Calculated properties

| Formula | Space group | System | Theory | Result |
|---|---|---|---|---|
| MgHgSe2 | Pmn21 | - | HSE06 | energy of formation -0.8 eV/atom |
| orthorhombic AgScZr2 | Pmm2 | keeping the MgScZr2 lattice | r²SCAN | density of states within about 0.2 eV of the Fermi level 1.303 states/eV per atom; mean Fermi velocity 2.218 10⁵ m/s; Drude plasma energy (mean over directions) 3.320 eV; resistivity times mean free path, ρλ (mean over directions) 13.04 10⁻¹⁶ Ω m² |
| Tl2HfCl2Br4 | C2/m | - | PBEsol | mean electronic relative permittivity 4.524; long-wavelength refractive index (mean over directions) 2.127 |
| Rb3TlIn4Se4 | Cm | - | PBEsol | calculated band gap 0.0 eV |